Calculated properties

## cubic CoIrSc2 (#225)
DFT-PBEsol results
magnetic moment: 0.07 μB/atom

## trigonal In2Li2YCa (#164)
PET-OMat-S (machine-learned potential) results
C44: 15.07 GPa
ν_H: 0.259
longitudinal sound velocity v_l (polycrystalline): 3.691 km/s
transverse sound velocity v_t of the polycrystalline aggregate: 2.105 km/s
elastic Debye temperature θ_D: 236.7 K

## BiSbSeTe2 (C2)
SevenNet-l3i5 (machine-learned potential) results
remark: doubtful: it relaxed to a cell whose proportions differ from the given one's by over 8%
V/N: 34.9 Å3/atom

## V2Fe (I4/mmm), on the lattice of V2Ru
DFT-r2SCAN results
remark: doubtful
mean density of states in a window of roughly ±0.2 eV centred on E_F: 0.602 states/eV per atom
average band velocity magnitude at E_F: 3.871 10⁵ m/s
DOS spin polarization near E_F: 17.99 %
VRH shear modulus G: 92.32 GPa
aggregate Young's modulus Y (VRH): 225.3 GPa
C11: 279.9 GPa

## rhombohedral FeLa2LiO6 (#148), +1.5% uniaxial strain along [0001]
HLE17 results
remark: not the ground state
magnetic moment: 0.30 μB/atom

## orthorhombic Cu3Mo (#59)
BEEF-vdW results
mean density of states in a window of roughly ±0.4 eV centred on E_F: 0.921 states/eV per atom

## triclinic Sc4AsTeSe3 (#2), P-1 order with 39% unlike pairs
DFT-r2SCAN results
E_f: -1.71 eV atom⁻¹

## KNbN2 (Fd-3m)
DFT-PBEsol results
incompressibility: 98 GPa